Simulation summary

We ran RPBE on r²SCAN geometries on vacancy-mediated migration of Ti in dipalladium silicide (P-62m, No. 189) (at a Pd lattice site with a paired Pd vacancy, rich limits bounded by the pure elements or by spontaneously forming vacancies, no competing compounds included) (remark: the same calculation in r2SCAN missed its lab check; diffusion in real samples may be far faster) and found that its activation energy for diffusion including vacancy formation in the palladium-rich limit is 2.64 eV and its activation energy for diffusion including vacancy formation in the silicon-rich limit is 1.65 eV.
We ran rev-vdW-DF2 on SiH3CH3 adsorbed on Ru/Si-terminated CsCl-type RuSi(110) precovered with 6.2 CO per nm² (0.97 nm² of surface per periodic cell) (remark: it may split as it lands) and found that its closest Si(ads)–Ru(surf) contact is 2.51 Å, its shortest adsorbate-surface Si-Si bond length is 2.92 Å, its closest H(ads)–Ru(surf) contact is 1.70 Å, its intramolecular C–H bond length of the adsorbed species is 1.10 Å, its intramolecular C–Si bond length of the adsorbed species is 1.88 Å and its largest Si-H bond length inside the adsorbate is 1.74 Å.
We ran r²SCAN+rVV10 on As on S's site in Ge4SeS3 (P-1) (an ordered alloy, on the 2i site with 3 Ge neighbours at a mean 2.44 Å) and found that its arsenic Bader net charge at a total defect charge of +1 is -0.24 e and its arsenic Bader net charge at a total defect charge of -1 is -0.62 e.
When Cu(dmap)2 + CH$_{3}$ → Cu(CH$_{3}$N(CH$_{3}$)CH$_{2}$C(CH$_{3}$)O)(dmap) + CH$_{4}$ in the gas phase (dmap: 1-dimethylamino-2-propoxide) is calculated with PW6B95-D3(BJ)//ωB97X-D3(BJ) (remark: the same calculation in ωB97M-V missed its lab check on activation energies; spin-contaminated), the enthalpy of activation at 298 K (singlet pathway, from separated reactants) is 10.1 kJ/mol.